Formula	System	Theory	Remark	Stable charge state at the VBM of amorphous In2O3 [e]	Stable charge q with the Fermi energy at the amorphous In2O3 conduction-band edge [e]
Al on In's site with added F near the interface of amorphous HfO2 on amorphous In2O3	0.3 Å into the amorphous In2O3 from interface 1	HISS	one site in one model; shallow levels aren't counted; the passivant doesn't stay bonded at the defect; includes a wider rearrangement of the stack; its depth differs with its charge	1	-1